DFT results

Pd2NiTe4 in C2/m, (110) surface, 7.6 Å film
functional: DFT (PBEsol)
work function Φ: 4.7 eV

BaFe₂Al₉ in P6/mmm, V_Fe⁰, 24 atoms/cell
functional: revTPSS
average DOS within approximately ±0.4 eV of the Fermi level: 0.424 states/eV per atom